crystal; case; theory; remark; result
α-cristobalite SiO2(101) with a single-silanol density of 4.9 nm⁻²; "reaction O-Zr(C5H5)(NMe2)2* + O → O-Zr(C5H5)(NMe2)(NMeCH2)* + OH (hydrogen abstraction by a radical; following O-H* + ZrCp(NMe2)3 → O-Zr(C5H5)(NMe2)2* + HNMe2; the grafted Zr is bonded to one O of the surface), periodic cell with a 1.63 nm² cross section"; HSE06-D3(BJ)//r²SCAN+rVV10; -; "computed gap of the thin slab with its surface states (before the step) 4.97 eV; highest occupied level of the slab (before the step, relative to vacuum) -5.95 eV; lowest unoccupied level of the slab (before the step, relative to vacuum) -0.98 eV; computed gap of the thin slab with its surface states (after the step, with any gaseous product gone) 2.13 eV; highest occupied level of the slab (after the step, with any gaseous product gone, relative to vacuum) -4.02 eV; lowest unoccupied level of the slab (after the step, with any gaseous product gone, relative to vacuum) -1.89 eV"
interstitial F at the coincidence interface of B20 CoSi(001) with TiN(001); 0.77 nm² of interface per solute atom, surface cell ratio 4:9, relative rotation 0°, residual TiN strain -2.4% / -2.4%; r2SCAN; "not checked against measurements; an idealized interface, with no sites tried inside the TiN; r2SCAN probably overstates its magnetism; may not be fully relaxed; the host has moments that may be an artifact; the interface was relaxed in a higher electronic state"; free-surface segregation energy from an interstitial site in bulk CoSi (negative if bound) (solute on the CoSi fracture surface) -6.44 eV
a-InGaZnO (In:Ga:Zn = 2:1:3); "O atom (bonded to 2 In and 1 Zn; 3.28 Å from the defect) at interstitial H (charge +1; as a hydroxyl; nearest metals In at 2.6 Å, Ga at 2.6 Å, In at 2.7 Å, In at 3.1 Å and In at 3.2 Å)"; LAK on r²SCAN geometries; "such values missed their lab check; a learned potential made the glass; includes a lasting rearrangement of the glass"; quadrupole coupling C_Q of ¹⁷O 4.44 MHz
H2 adsorbed on Mo(110) precovered with 2.3 acac per nm²; 1.75 nm² cell, acac: acetylacetonate; r²SCAN+rVV10//rev-vdW-DF2; "the same calculation in rev-vdW-DF2 missed its lab check on clean surfaces; the layer has a lower arrangement that the search missed"; adsorption energy (negative if bound) -0.61 eV